formula & space group & theory & V$_{zz}$(Mn) [×10²¹ V/m²] & Mn quadrupolar asymmetry parameter η$_{Q}$ & absolute value of the nuclear quadrupole coupling constant of manganese [MHz] & frequency of the uppermost Mn NQR line [MHz] \\
\hline
Hf3MnRu4 & P4/mmm & r2SCAN & -0.39 & 0.70 & 3.13 & 0.870 \\